First-principles data

FeGa5 [I4/mcm], Mn substituting for Fe, 1 in 8
functional: BEEF-vdW
remark: doubtful: it includes the strain energy of another functional's geometry
substitution energy: 0.05 eV

intermetallic Ba$_{4}$Ag$_{2}$Ga [R-3m], Pt substituting for Ag (Pt$_\text{Ag}$), 1 out of 8
functional: PBEsol
substitution energy: -1.03 eV

In4Ga3P6As [Imm2], Sb substituting for P (site 6 of 6), 1 in 12
functional: r2SCAN
substitution energy: 0.72 eV

niobium tungsten vanadium carbide Nb$_{3}$WV$_{2}$C$_{6}$ [Pm], Ta substituting for Nb (Ta$_\text{Nb}$) (site 3 of 3), 1 out of 6
functional: HSE06
substitution energy: -0.15 eV

ThSi2-type YSi$_{2}$, Ge substituting for Si (Ge$_\text{Si}$), 1 out of 20
functional: PBEsol
substitution energy: 0.13 eV

Zn$_{4}$HgSSe$_{4}$ [R3m], As substituting for Se (As$_\text{Se}$) (site 1 of 4), 1 out of 12
functional: PBEsol
substitution energy: 1.80 eV

rock-salt ThC [Fm-3m], O substituting for C (O$_\text{C}$), 1 out of 16
functional: SevenNet-0 (machine-learned potential)
substitution energy: -5.40 eV

intermetallic AgCu$_{2}$Al$_{5}$ [Cm], Ge substituting for Al (Ge$_\text{Al}$) (next to 3 Ag, 5 Al and 5 Cu), 1 out of 15
functional: r2SCAN
substitution energy: 0.80 eV

intermetallic V$_{5}$W$_{2}$Cr [I4/mmm], Cu substituting for Cr (Cu$_\text{Cr}$), 1 out of 4
functional: HSE06
substitution energy: -0.37 eV

titanium aluminum carbide Ti$_{3}$AlC [Pm-3m], Ta substituting for Ti (Ta$_\text{Ti}$), 1 out of 24
functional: r2SCAN
substitution energy: 0.75 eV

intermetallic V$_{7}$Al [R-3m], Ge substituting for Al (Ge$_\text{Al}$), 1 out of 4
functional: r2SCAN+SOC
substitution energy: -0.38 eV

intermetallic HfTiCu$_{3}$ [P4/nmm], Ta substituting for Hf (Ta$_\text{Hf}$), 1 out of 8
functional: r2SCAN
substitution energy: 0.78 eV